First-principles data

[HSE06 hybrid DFT] Si, (O_i + Pt_Si) complex, charge -1, spin 1/2, about Cs symmetry, nucleus: Si with 1 Pt at 2.34 Å and 3 Si at 2.34 to 2.36 Å, 2.34 Å from the atom with the most spin, mean of 2 alike (remark: sensitive to the k-mesh): net spin on the atom (in its Voronoi cell) = 0.152 electrons, net s spin on the atom (in its PAW sphere) = 0.012 electrons, net p spin on the atom (in its PAW sphere) = 0.051 electrons, net d spin on the atom (in its PAW sphere) = 0.001 electrons
[r2SCAN+rVV10] slab model of the tetragonal HfO2 (112) surface (P42/nmc, free-standing, 8 cation layers), indexed on a 3.6 × 3.6 × 5.2 Å cell, at -3% biaxial strain, bare (remark: not checked against measurements; it may have no barrier to the lower form; only metastable): mean bond length in cation layer 1 (counted from the surface, mean of both faces) = 2.111 Å, mean bond length in cation layer 2 (counted from the surface, mean of both faces) = 2.094 Å, mean bond length in cation layer 3 (counted from the surface, mean of both faces) = 2.141 Å, mean bond length in cation layer 4 (counted from the surface, mean of both faces) = 2.104 Å
[rev-vdW-DF2//r2SCAN+rVV10] bare Al(111), reaction MoO2Cl2 → MoOCl2* + O* (dissociative adsorption), 1.10 nm² cell (remark: r2SCAN+rVV10 missed its lab check on barriers; a barrierless path may exist; a higher saddle may lie on the way; a lower path may exist; a structure isn't fully relaxed; other bonds change too; the saddle covers only a later part of the step): activation barrier (from the start of the path) = 0.07 eV
[ωB97M-V//ωB97X-D3(BJ)] the gas-phase dissociative electron attachment e⁻ + Ir(O2CH) → Ir⁻ + O2CH (remark: not checked against measurements; a ground state's spin is unsure): thermochemical threshold energy at 0 K = 1.92 eV
[rev-vdW-DF2] the reaction AlH(CH3)2* → AlH(CH3)* + CH3* on Al-terminated θ-CuAl2(001) precovered with 6.8 CH3 per nm², 1.46 nm² cell (remark: the saddle has no imaginary mode on a rigid slab; the surface itself rearranges; the layer rearranges into a higher form than its reference, and a lower one may exist): Al-C distance in the transition state (breaking bond) = 3.30 Å, zero-point correction to the forward barrier = 0.00 eV
[ωB97M-V/SMD//B3LYP-D4] Ge-Si bond oxidation in an aqueous medium with H2O2 as the oxidizing agent (SiGe represented by a GeH(GeH3)(SiH3)-SiH3 cluster), 3 further explicit waters, etchant at 1 mol/L, multistep oxidation (remark: this method missed its lab check; the change with temperature is unreliable; ωB97M-V's barriers for Ge and SiGe are far above those from measured etch rates): Gibbs energy barrier at 80 °C (largest rise from the reactants or any minimum reached first) = 138.7 kJ/mol, log10 of the Eyring rate per bond in s⁻¹ (80 °C, 1 mol/L of etchant) = -7.6
[r2SCAN+rVV10] zb-Al0.67Sc0.33N:B with B on 8.33% of cation sites, stress-free, one quasi-random Al28Sc16B4N48 cell: mean Bader charge of Al = 2.48 e, mean Bader charge of Sc = 1.86 e, mean Bader charge of B = 2.22 e, mean Bader charge of N = -2.25 e
[optB88-vdW//rev-vdW-DF2] cyclic surface species [C(C(CH)(CH3))CHCHC(CH3)(O)CHCH] on Ru(10-11) (remark: the same calculation in rev-vdW-DF2 missed its lab check): formation energy (against CH4(g), H2O(g) and H2(g)) = 7.23 eV
[harmonic transition-state theory on rev-vdW-DF2] conversion of cyclo[CH2CH2CHCHCH] to cyclopentadiene and atomic hydrogen (all species adsorbed) on the hafnium/nitrogen-terminated (100) plane of HfN (remark: this method missed its lab check on barriers; the program warned about an electronic state): log10 of the forward rate constant in s⁻¹ (200 °C) = 2.6, log10 of the forward rate constant in s⁻¹ (300 °C) = 4.6, log10 of the forward rate constant in s⁻¹ (400 °C) = 5.9, log10 of the backward rate constant in s⁻¹ (300 °C, per site at unit coverages) = 3.7
[PBE0-D3(BJ)] gas-phase reaction SiMe3(OiPr) → SiMe3 + OiPr: Si-O distance to the leaving ligand in the reactant = 1.653 Å, total Wiberg-Mayer bond order to the leaving ligand = 0.77, relaxed force constant of the bond that breaks = 441 N/m, Bader charge on the leaving ligand in the reactant = -0.83 e, electronic dissociation energy to unrelaxed fragments = 487 kJ/mol
[ωB97X-D3(BJ)] gaseous Ge(OH)(hfac), name: (hexafluoroacetylacetonato)(hydroxo)germanium: Hirshfeld charge on the Ge atom = 0.36 e, Hirshfeld charge on the hydroxo ligand = -0.20 e, Hirshfeld charge on the hexafluoroacetylacetonato ligand = -0.16 e
[LDA on r2SCAN+rVV10 geometries] ferroelectric Pca2_1 Hf0.5Zr0.5O2(111) film sandwiched between Ru(0001) electrodes under short-circuit conditions, 6 cation planes thick, ordered alloy, hcp Ru strained to fit the film, abrupt single-domain model, polarization counted from cubic fluorite, with La in place of all the outermost cations and 1/2 O removed for each outermost cation at its top interface, polarized toward the top interface (remark: not checked against measurements): shift of the top interface's electron barrier from the stoichiometric interface's = 0.17 eV
[r2SCAN meta-GGA] GaInO4Zn (P2/m, no. 10), (V_O + N_O) complex, with its cations ordered, in its lowest form at each charge (remark: the pair may not be bound; its two charges lie on unlike sites or axes; not checked against measurements): transition level above valence band (+2/+1) = 0.11 eV, pressure coefficient of the transition level's height above the valence band (+2/+1) = -19 meV/GPa, pressure coefficient of the transition level's depth below the conduction band (+2/+1) = 39 meV/GPa
[r2SCAN + Landauer transport] W/N/W sandwich with bcc (110) leads and an N coverage of 12.3 atoms/nm², listed from the bottom up, close-packed rows parallel (remark: this method missed its lab check on sharp joins of pure metals; an idealized interface): specific resistance = 1.42 fΩ m², mean electron reflection probability = 53.3 %, Landauer conductance per area = 0.3740 ×10¹⁵ S/m²
[ωB97M-V//ωB97X-D3(BJ)] gas-phase dissociation InMe(O2CH)⁻ → In(O2CH) + CH3⁻ (remark: not checked against measurements): dissociation energy at 0 K = 2.59 eV
[r2SCAN meta-GGA] amorphous SiO2 with one OH group to six Si, containing one interstitial Mo atom, charge +3, mean over cells' lowest sites (remark: the glass is a bond-switching model): Bader charge of Mo = 2.01 e, net spin moment = 3 μB
[r2SCAN meta-GGA] ZrB2 (P6/mmm), AlB2-type structure, in shear on (11-22) along [-1-123], other stresses relaxed: stiffness of the softest long-wavelength acoustic wave (at 28% shear strain) = 34.8 GPa
[transition-state theory on r2SCAN+rVV10] clean TiN(100), reaction RuO4 → RuO3* + O* at a full inhibitor layer of benzenethiol (bound by PhSH → C6H5S* + ½ H2; 2.8 per nm²), less one molecule per cell,, 1.78 nm² cell, gas at 10 Pa (remark: not checked against measurements; from a constrained structure, not a true saddle; other bonds change too; the inhibitors move aside, over an unknown barrier; with estimated vibrations): log10 of the net rate per site in s⁻¹, ignoring competing reactions (150 °C) = 4.3, log10 of the net rate per site in s⁻¹, ignoring competing reactions (250 °C) = 4.3, log10 of the net rate per site in s⁻¹, ignoring competing reactions (350 °C) = 4.2
[r2SCAN+rVV10] one Re atom on free-standing monolayer 1H-MoS2 with one S vacancy in the upper face, where it lands from below: Bader charge of Re = 0.71 e, Hirshfeld moment of Re = 1.83 μB, net spin moment = 3 μB, shortest Re-S distance = 2.21 Å, shortest Re-Mo distance = 2.57 Å
[r2SCAN ΔSCF] c-In2O3, (O_i + Si_In) complex, charge -1, on the In site with 6 O at 2.13 to 2.23 Å, atom: Si with 4 O at 1.63 to 1.67 Å, part of the defect (remark: such values missed their lab check; the frozen core may make Si's shifts 10 to 20% too large): core-level Si 2p binding-energy shift (relative to Si on In's site at charge +1) = -1.38 eV, initial-state part of the Si 2p shift (relative to Si on In's site at charge +1) = -1.77 eV, final-state (screening) part of the Si 2p shift (relative to Si on In's site at charge +1) = 0.39 eV
[PBEsol ΔSCF on r2SCAN geometries] TaN(001)/a-SiO2/TaN(001) stack with 4.0 extra O atoms per nm², Ta atom (bonded to 5 N at 2.08 to 2.24 Å; in the electrode's outer plane) in a stack (remark: atoms' shifts narrowly missed their lab check; one small model of the interface): difference of the Ta 4f binding energy from that of gaseous TaF5 (the solid's counted from the Fermi level, and the gas's from the vacuum level) = -11.26 eV, core-level Ta 4f binding-energy shift (relative to the mean line inside the electrode) = 0.09 eV, initial-state part of the Ta 4f shift (relative to the mean line inside the electrode) = 0.08 eV, final-state (screening) part of the Ta 4f shift (relative to the mean line inside the electrode) = 0.01 eV
[r2SCAN+rVV10] Cu(110) slab, initially bare, with F surface coverage of 16.7 atoms per square nanometre, 0.72 nm² cell (remark: a rebuilt layer, which a real surface needn't reach): number of broken back bonds in the cell = 19
[r2SCAN-D4//ωB97X-D3(BJ)] gas-phase dissociation SeH(SiMe3) → SeH + SiMe3 (remark: not checked against measurements): bond dissociation energy at 0 K = 3.41 eV
[r2SCAN ΔSCF on r2SCAN+rVV10 geometries] amorphous SiO2 with 4.1 OH per nm², C atom (in C9H24HfN3; bonded to 2 H, N and C; one of 3 alike) of the adsorbed product of the step O-H* + Hf(NEtMe)4 → O-Hf(NEtMe)3* + HNEtMe, coverage 0.69 per nm² (remark: not checked against measurements; one small patch, and a learned potential made the glass; the surface is metastable, as it has a lower form; the product may have lower forms): core-level C 1s binding-energy shift (relative to C bonded to 2 H, N and C in gaseous Hf(NEtMe)4) = 0.30 eV, initial-state part of the C 1s shift (relative to C bonded to 2 H, N and C in gaseous Hf(NEtMe)4) = 0.91 eV, final-state (screening) part of the C 1s shift (relative to C bonded to 2 H, N and C in gaseous Hf(NEtMe)4) = -0.61 eV